First-principles data

[HSE06] LiLuTe2 in R-3m: computed bandgap energy = 1.7 eV
[r2SCAN] CuMnSeI in Cc: computed bandgap energy = 1.7 eV
[HSE06] alpha-quartz GeO2 in P3121: computed bandgap energy = 5.5 eV [expt.: band gap 6.6 eV (hexagonal, quartz type)]
[HSE06] LiInSiTe4 in I-4: computed bandgap energy = 2.3 eV
[r2SCAN] ZnNi3CoO4(PO4) in Cm: computed bandgap energy = 0.1 eV
[r2SCAN+rVV10] Ra3PtI4 in P63/m: computed bandgap energy = 0.8 eV
[r2SCAN+U+rVV10] MnIn2Cl4 in I4/mmm: computed bandgap energy = 3.2 eV
[r2SCAN+rVV10] Ti2Ta3C3Br in P-3m1: computed bandgap energy = 0.0 eV
[r2SCAN] NaYSe2 in C2/m: computed bandgap energy = 1.8 eV
[r2SCAN] K2VBr2F4 in I4/mmm: computed bandgap energy = 0.8 eV
[r2SCAN] La5S4Cl in I4/m: computed bandgap energy = 0.0 eV
[HSEsol] TlMoO4 in I41/a: computed bandgap energy = 0.0 eV
[HSE06] Cs2HgSiF6 in Fm-3m: computed bandgap energy = 5.6 eV
[HSE06] TlSbTeSe in Pm: computed bandgap energy = 0.5 eV
[r2SCAN] Mn2GeAs3 in Cc: computed bandgap energy = 0.0 eV
[HSE06] Na2LaYS4 in R-3m: computed bandgap energy = 3.2 eV
[r2SCAN+U] Li7CuFe2O10 in P-1: computed bandgap energy = 1.1 eV
[HSE06] Ta3Te2Cl5 in P-1: computed bandgap energy = 0.4 eV
[r2SCAN] HfTa2CAs in Cmcm: computed bandgap energy = 0.0 eV
[r2SCAN] BaLaCo2O6 in P42/mmc: computed bandgap energy = 0.1 eV
[HSEsol] BaZnGe2Se6 in P31, without spin polarization: computed bandgap energy = 2.3 eV
[HSE06] BaLu2ZnO5 in Immm: computed bandgap energy = 3.9 eV
[HSE06] Na4SrSI4 in Pmmn: computed bandgap energy = 4.3 eV
[HSE06] Li3AsSe3 in R3c: computed bandgap energy = 2.5 eV